DFT results

With r2SCAN+rVV10, we obtain for monoclinic Pb2CeF8 (space group C2/m, #12) a b-axis electron effective mass of 6.3 m_e.
Calculations on hexagonal BaGdZn3GaO7 (space group P63mc, #186) with DFT (r2SCAN) yield an effective mass of electrons in the (001) plane of 0.33 m_e and an electron effective mass along the c axis of 0.33 m_e.
With DFT (r2SCAN), we obtain for α-Mg2V2O7 an electron effective mass along the c axis of 27 m_e and a b-axis electron effective mass of 29 m_e.
Calculations on triclinic KLiCuBr4 (space group P-1, #2) with r2SCAN+rVV10 yield a conduction-band effective mass at 4° from [111] of 4.8 m_e, a conduction-band effective mass at 5° from [10−1] of 34 m_e and a conduction-band effective mass at 16° from [1−10] of 48 m_e.
Calculations on rhombohedral Ca2YBiO6 (space group R3, #146) with DFT (r2SCAN) yield an effective mass of electrons in the (001) plane of 0.80 m_e and an electron effective mass along the c axis of 0.75 m_e.
With r2SCAN+rVV10, we obtain for triclinic C18H16FNO2S2 (space group P-1, #2) an electron m* at 18° relative to the c axis of 14 m_e and a conduction-band effective mass at 23° from [111] of 30 m_e.
With r2SCAN+U, we obtain for Na3GdMn3O3(AsO4)3 (space group P63/m) an effective mass of electrons in the (001) plane of 4.9 m_e and an electron effective mass along the c axis of 1.5 m_e.
Calculations on rhombohedral Ba2AlTaS6 (space group R-3m, #166) with DFT (r2SCAN) yield an effective mass of electrons in the (001) plane of 0.58 m_e and an electron effective mass along the c axis of 0.36 m_e.
Calculations on trigonal K2Ca2Si2O7 (space group P-31m, #162) with DFT (r2SCAN) yield an effective mass of electrons in the (001) plane of 0.44 m_e and an electron effective mass along the c axis of 0.47 m_e.
With r2SCAN+U, we obtain for CsK2V3F12 (space group P-1) a conduction-band effective mass at 13° from [01−1] of 45 m_e.
Calculations on monoclinic CsAc(CO3)2 (space group C2/c, #15) with DFT (r2SCAN) yield an electron effective mass at 2° from the normal to the bc plane of 0.88 m_e, a b-axis electron effective mass of 1.5 m_e and an electron m* at 2° relative to the c axis of 3.2 m_e.
Calculations on rhombohedral RbBiZn2Br8 (space group R-3, #148) with r2SCAN+rVV10 yield an effective mass of electrons in the (001) plane of 0.62 m_e and an electron effective mass along the c axis of 6.0 m_e.